DFT results

When Mg₂MnCoNi₄N₂ [No. 139] is calculated with PBEsol+SOC (remark: not the ground state; doubtful: it includes the strain energy of another functional's geometry), the energy of mixing ΔE_mix (reference states: MgCoNi₂N and MgMnNi₂N, both in space group P4/mmm) is -3.416 meV atom⁻¹.